Calculated properties

* Ni6 Sb1 Si1 (P4/mmm, No. 123): MACE-MPA-0 (machine-learned potential) (remark: without LO-TO splitting) highest phonon wavenumber at q = 0 (without LO–TO splitting) 285 1/cm
* Co2 Ni1 Pd1 (P4/nmm, No. 129): EAM (force field) (remark: without LO-TO splitting) highest phonon wavenumber at q = 0 (without LO–TO splitting) 303 1/cm
* XeF4 (I4/m): PBEsol+D3(BJ) (remark: without LO-TO splitting) highest phonon wavenumber at q = 0 (without LO–TO splitting) 527 1/cm
* Co7 Zr1 (P$\bar{6}$m2, No. 187): DFT (PBEsol) (remark: without LO-TO splitting) highest phonon wavenumber at q = 0 (without LO–TO splitting) 293 1/cm
* Hg3 Pb1 Te4 (P$\bar{4}$3m, No. 215): PBEsol+D3(BJ) (remark: without LO-TO splitting) highest phonon wavenumber at q = 0 (without LO–TO splitting) 129 1/cm
* RbReF6 (R-3m): SevenNet-l3i5 (machine-learned potential) (remark: without LO-TO splitting) highest phonon wavenumber at q = 0 (without LO–TO splitting) 636 1/cm
* C$_{10}$H$_6$O$_6$ (C2/c, No. 15), at 0.5 GPa: rVV10 (remark: without LO-TO splitting) highest phonon wavenumber at q = 0 (without LO–TO splitting) 3223 1/cm
* Pt7 W1 (Fm$\bar{3}$m, No. 225): hybrid DFT (HSE06) (remark: without LO-TO splitting) highest phonon wavenumber at q = 0 (without LO–TO splitting) 198 1/cm